Simulation summary

With TASK, we obtain for an interstitial H atom close to the interface between SiO2 and 4H-SiC(11-20) (4.3 Å into the amorphous SiO2 from interface 1, bonded to 1 O at charge +1, bonded to 1 Si at charge -1) (remark: one site in one model; shallow levels aren't counted) a favoured charge state with the Fermi energy at the 4H-SiC VBM of 1 e and a stable defect charge in the n-type limit (E_F = E_CBM) of 4H-SiC of -1 e.

Calculations on Si substituting for C close to the interface between Al2O3 and 4H-SiC(0001) (3.2 Å into the 4H-SiC from interface 2, the C face, (000-1), of 4H-SiC against Al2O3, at a site bonded to 4 Si) with TASK (remark: one site in one model; shallow levels aren't counted) yield a favoured charge state with the Fermi energy at the 4H-SiC VBM of 1 e and a stable defect charge in the n-type limit (E_F = E_CBM) of 4H-SiC of -2 e.